Calculated properties

r2SCAN+rVV10 gives P-6m2 NbN(10-11) on P63/mmc Ta2GaC(0001) an ideal work of separation of 4.55 J/m^2, a shortest nearest-neighbour distance across the interface of 2.38 Å and a ΔΦ (NbN relative to Ta2GaC) of -1.22 eV.
r2SCAN+rVV10 gives orthorhombic Ca2Ge(100)/cubic AlSb(111)B, coincidence cell 2 an ideal work of separation of 1.45 J/m^2, a shortest nearest-neighbour distance across the interface of 2.38 Å and an interfacial dipole energy of -1.61 eV.
r2SCAN+rVV10 gives tetragonal TaTe4(100)/cubic MgO(100) (remark: this method failed a lab check: work of separation) an ideal work of separation of 0.310 J/m^2.
r2SCAN with HSE06 band edges predicts that Ta3Mo on amorphous SiO2 (remark: a learned potential made the glass; doubtful) has a hole injection barrier of 5.26 eV.
DD-r2SCANH with spin-orbit coupling gives SrMg2O3 (P-3m1, No. 164) an excess of the smallest direct bandgap over the fundamental bandgap at the DD-r2SCANH level of 0.41 eV.
r2SCAN+rVV10 with HSE06 band edges gives an orthorhombic CaAg(001)/cubic CaF2(111) Schottky contact (remark: this method failed a lab check: a barrier's change between two metals on one substrate) an electron injection barrier of 2.05 eV and a hole injection barrier of 7.44 eV.
a dielectric-dependent hybrid + spin-orbit coupling predicts that SrHf0.5Ge0.5O3/LaAlO3 on LSAT(001) has a VBO (SrHf0.5Ge0.5O3 relative to LaAlO3) of -0.453 eV, a calculated band gap of SrHf0.5Ge0.5O3 of 7.22 eV and a calculated band gap of LaAlO3 of 5.45 eV.
r2SCAN+rVV10 with HSE06 band edges predicts that tetragonal HfO2(100) on cubic LiAlGe(110) has a VBO (HfO2 relative to LiAlGe) of -5.10 eV and a CBO (HfO2 relative to LiAlGe) of 0.875 eV.
r2SCAN+rVV10 predicts that a GaSe/HfS2 van der Waals heterostructure has an interlayer binding energy of 13.0 meV/Å^2, a vertical distance between the layers of 3.49 Å and an interface dipole potential step of -0.0586 eV.
r2SCAN+rVV10 gives orthorhombic TiSi(001)/orthorhombic YSi(010) an ideal work of separation of 1.81 J/m^2, a shortest nearest-neighbour distance across the interface of 2.67 Å and a ΔΦ (TiSi relative to YSi) of 1.56 eV.
r2SCAN meta-GGA predicts that Sr3MgO (Pm-3m, No. 221) has a modulus of elasticity in shear of 19 GPa and a Young's modulus of elasticity of 47 GPa.
HSE06 + spin-orbit coupling predicts that GaAs/In0.625Al0.0625Ga0.3125As0.625P0.375, pseudomorphic on In0.625Al0.0625Ga0.3125As0.625P0.375(001) has a CBO (In0.625Al0.0625Ga0.3125As0.625P0.375 relative to GaAs) of -0.0781 eV, a VBO (GaAs relative to In0.625Al0.0625Ga0.3125As0.625P0.375) of 0.307 eV, a calculated band gap of GaAs of 0.790 eV and a calculated band gap of In0.625Al0.0625Ga0.3125As0.625P0.375 of 1.02 eV.
r2SCAN+rVV10 gives tetragonal PrSF(001)/cubic InP(100), coincidence cell 2 an ideal work of separation of 1.16 J/m^2, a shortest nearest-neighbour distance across the interface of 2.74 Å and an interfacial dipole energy of 0.0952 eV.
r2SCAN meta-GGA gives BaCuScS3 (Cmcm, No. 63) a mean atomic volume of 21.4 A^3/atom.
r2SCAN+rVV10 with HSE06 band edges predicts that a cubic Al(111)/orthorhombic Ag2SO4(001) Schottky contact (remark: this method failed a lab check: a barrier's change between two metals on one substrate) has an electron injection barrier of 0.808 eV and a hole injection barrier of 2.35 eV.
r2SCAN+rVV10 with HSE06 band edges predicts that tetragonal AlInP2(100) [zincblende (110)] on cubic CsCl(110) has a VBO (AlInP2 relative to CsCl) of 2.78 eV and a CBO (AlInP2 relative to CsCl) of -1.62 eV.
r2SCAN+rVV10 with HSE06 band edges gives orthorhombic PbZrO3(001) on orthorhombic PdSe2(001) a VBO (PbZrO3 relative to PdSe2) of -0.765 eV.
r2SCAN+rVV10 with HSE06 band edges predicts that orthorhombic SnS(100) on orthorhombic Sr2Ta2O7(010) has a VBO (SnS relative to Sr2Ta2O7) of 2.87 eV and a CBO (SnS relative to Sr2Ta2O7) of -0.261 eV.
r2SCAN meta-GGA predicts that Ba2MgAsP (Cmc21) has a mean atomic volume of 31.6 A^3/atom.
r2SCAN+rVV10 predicts that monoclinic HfSe3(001)/tetragonal WO3(001) has an ideal work of separation of 0.211 J/m^2, a shortest nearest-neighbour distance across the interface of 3.06 Å and an interfacial dipole energy of -0.995 eV.
r2SCAN+rVV10 with HSE06 band edges gives tetragonal Sr2TiO4(001) on tetragonal Ba2ZrO4(001) a VBO (Sr2TiO4 relative to Ba2ZrO4) of 0.108 eV and a CBO (Sr2TiO4 relative to Ba2ZrO4) of -0.967 eV.
r2SCAN+rVV10 gives cubic Ag(111)/tetragonal Nb3Si(100), coincidence cell 4 an ideal work of separation of 2.46 J/m^2, a shortest nearest-neighbour distance across the interface of 2.53 Å and a ΔΦ (Ag relative to Nb3Si) of 0.873 eV.
r2SCAN+rVV10 gives cubic Fe(110)/orthorhombic Y3Ge4(001) an ideal work of separation of 2.86 J/m^2, a shortest nearest-neighbour distance across the interface of 2.34 Å and a ΔΦ (Fe relative to Y3Ge4) of 1.95 eV.
r2SCAN+rVV10 gives tetragonal HgCdTe2(112) [zincblende (110)]/orthorhombic Rb2ZnCl4(010) an ideal work of separation of 0.250 J/m^2, a shortest nearest-neighbour distance across the interface of 2.65 Å and an interfacial dipole energy of -0.00805 eV.